Calculated properties

transition-state theory on rev-vdW-DF2//r2SCAN+rVV10 (no better than guessing on published processes) predicts that the initial uptake of tetrakis(dimethylamido)hafnium with no inhibitor on clean (001) surface of C54-phase TiSi₂ compared with an amorphous HfO₂ surface bearing 6.7 OH/nm² (gas-phase precursor at a pressure of 10 Pa) (remark: this method missed its lab check on sticking probabilities; first steps on ideal surfaces, not a film's selectivity; one patch of a glass that a learned potential made; the slab has a lower form; this approach missed its lab check on selectivity; uptake on TiSi2(001) may be too high) has a log10 of the uptake rate on TiSi2(001) over that on HfO2 (150 °C) of 0.0, a log10 of the uptake rate on TiSi2(001) over that on HfO2 (250 °C) of 0.0 and a log10 of the uptake rate on TiSi2(001) over that on HfO2 (350 °C) of 0.2.